formula, symmetry, case, theory, remark, result
Al1 Ga1 Mg1 Se2 Te2, "P1, no. 1", mobile holes (h⁺), r²SCAN with spin–orbit coupling, -, thermopower S with 1e+18 carriers/cm³ at 900 K 757 μV/K; thermopower S with 1e+19 carriers/cm³ at 900 K 558 μV/K; thermopower S with 1e+20 carriers/cm³ at 900 K 361 μV/K; thermopower S with 1e+21 carriers/cm³ at 900 K 170 μV/K
C2H5Li2NO6S, Pna21, -, r²SCAN+rVV10, -, avg. on-site spring constant k of Li 83 N/m; avg. on-site spring constant k of C 867 N/m; avg. on-site spring constant k of O 385 N/m; avg. on-site spring constant k of N 999 N/m; avg. on-site spring constant k of H 250 N/m; avg. on-site spring constant k of S 1254 N/m
Al1 Au1 Te2, "Pccm, no. 49", mobile holes (h⁺), r²SCAN with spin–orbit coupling, -, thermopower S with 1e+18 carriers/cm³ at 900 K 600 μV/K; thermopower S with 1e+19 carriers/cm³ at 900 K 410 μV/K; thermopower S with 1e+20 carriers/cm³ at 900 K 230 μV/K; thermopower S with 1e+21 carriers/cm³ at 900 K 96 μV/K
PbSe2, Pa-3, holes, r²SCAN with spin–orbit coupling, "The undoped crystal's own electrons and holes change the coefficient by 10 μV/K or more up to 10¹⁸ per cm³ at 300 K, up to 10¹⁹ at 600 K and up to 10¹⁹ at 900 K, and the second set's often at heavier doping and lower temperature too. Those values hang on the gap, and on giving electrons and holes the same relaxation time. r2SCAN usually makes a gap too narrow. HSE06 gives these bands a gap of 0.32 eV", thermopower S with 1e+18 carriers/cm³ at 900 K 128 μV/K; thermopower S with 1e+19 carriers/cm³ at 900 K 160 μV/K; thermopower S with 1e+20 carriers/cm³ at 900 K 150 μV/K
Ba3Sc2MoO9, P-3m1, -, HSE06, -, electronic part of the relative permittivity (ε_el) 4.49; optical index n 2.12; birefringence δ 0.015; sub-bandgap reflectance 0.129; electronic polarizability volume 26.9 Å³ per formula unit
Bi6WO12, R-3, holes, r²SCAN with spin–orbit coupling, -, thermopower S with 1e+18 carriers/cm³ at room temperature 540 μV/K; thermopower S with 1e+19 carriers/cm³ at room temperature 344 μV/K; thermopower S with 1e+20 carriers/cm³ at room temperature 167 μV/K; thermopower S with 1e+21 carriers/cm³ at room temperature 66 μV/K
Ba1 Se2 Te1, "Pm, no. 6", -, r²SCAN+rVV10, has imaginary modes, softest phonon mode frequency (negative if unstable) -104 cm^-1
Cd1 Mg3 O4, "Pmn2_1, no. 31", temperature: 600 K, r2SCAN, -, phonon thermal conductivity in the a direction inside one 100 nm grain 5.6 W/(m·K); lattice thermal conductivity along the b axis within a single 100 nm grain 4.6 W/(m·K); c-axis κ_ph within one 100 nm crystallite 7.1 W/(m·K)
Co1 Cr4 Ga1 S8, "F-43m, no. 216", -, r²SCAN and PBEsol+U, -, wavenumber ν̃ of the most intense IR line 331 cm^-1; intensity of the strongest infrared line 2184 km/mol; infrared intensity sum 4049 km/mol; max. polar LO freq. 386 cm^-1
Ba2YScS5, Cmc21, at 600 K, r²SCAN+rVV10, -, median group velocity of heat-carrying phonons along the direction of lowest thermal conductivity 1.8 km s⁻¹; median lifetime of phonons carrying heat along the worst-conducting direction 6.4 ps
half-Heusler TmNiSb, -, -, r2SCAN, -, electronic part of the relative permittivity (ε_el) 16.5; lattice contribution to the permittivity ε_latt 2.98; optical index n 4.06; birefringence δ 0.000; sub-bandgap reflectance 0.366; electronic polarizability volume 12.2 Å³ per formula unit
Al3 As1 Te3, "Cm, no. 8", -, r²SCAN+rVV10 and r²SCAN, signs depend on the cell's orientation, d11 coefficient 1.9 pC/N; d12 coefficient 0.6 pC/N; d13 coefficient -0.5 pC/N; d15 coefficient 3.9 pC/N; d24 coefficient 0.8 pC/N; d26 coefficient 1.7 pC/N